{"compound": "Si dangling bond (backed by three Si) with added S near the interface of SiO2 on Si0.75Ge0.25(001) strained to Si", "system": "within Si0.75Ge0.25, 0.8 Å from interface no. 2", "method": "HISS", "remark": "one site in one model; shallow levels aren't counted; a lower structure may be missing; the passivant also bonds to other atoms; the defect moves or rebonds away from this site; a nearby site is lower", "equilibrium trap charge state with the Fermi level at E_v of Si0.75Ge0.25 [e]": 1, "charge state with the lowest formation energy for E_F at the CBM of Si0.75Ge0.25 [e]": 0.00}